DFT results

LAK with a full core hole on r²SCAN geometries run on amorphous In-Zn oxide (In:Zn = 1:2), O atom (neighbours Zn at 1.92 Å (which has 3 O), Zn at 1.96 Å (4 O), Zn at 2.03 Å (4 O), Zn at 2.06 Å (5 O); 2.75 Å from the defect) at an O vacancy (charge +2; the missing O was bonded to 1 In and 3 Zn; nearest metals In at 2.3 Å, Zn at 2.4 Å, Zn at 2.5 Å, Zn at 2.7 Å and Zn at 3.3 Å) (remark: such values missed their lab check; a learned potential made the glass) finished: O K-edge onset energy relative to that of the same atom in the defect-free cell = -0.26 eV, O K-edge absorption centroid shift relative to the same atom without the defect = -0.15 eV
LAK with a full core hole on r²SCAN geometries run on amorphous In-Zn oxide (In:Zn = 5:1), O atom (neighbours Zn at 2.06 Å (which has 4 O), In at 2.17 Å (5 O), In at 2.22 Å (6 O), In at 2.33 Å (5 O); 2.49 Å from the defect) at an O vacancy (charge 0; the missing O was bonded to 3 In and 1 Zn; nearest metals In at 2.1 Å, Zn at 2.1 Å, In at 2.1 Å, In at 2.4 Å and In at 3.8 Å) (remark: such values missed their lab check; a learned potential made the glass; it may ionize in a larger cell) finished: O K-edge onset energy relative to that of the same atom in the defect-free cell = -0.20 eV, O K-edge absorption centroid shift relative to the same atom without the defect = -0.39 eV
LAK with a full core hole on r²SCAN geometries run on amorphous InGaZnO₄ with a low mass density of 5.53 g cm⁻³, O atom (neighbours Ga at 1.86 Å (which has 4 O), Zn at 2.01 Å (3 O), Zn at 2.04 Å (4 O), In at 2.56 Å (6 O); 2.45 Å from the defect) at an O vacancy (charge +2; the missing O was bonded to 2 Ga and 2 Zn; nearest metals Zn at 2.1 Å, Ga at 2.3 Å, Ga at 2.4 Å, Zn at 2.4 Å and Ga at 2.9 Å) (remark: such values missed their lab check; a learned potential made the glass) finished: O K-edge onset energy relative to that of the same atom in the defect-free cell = -0.70 eV, O K-edge absorption centroid shift relative to the same atom without the defect = -0.16 eV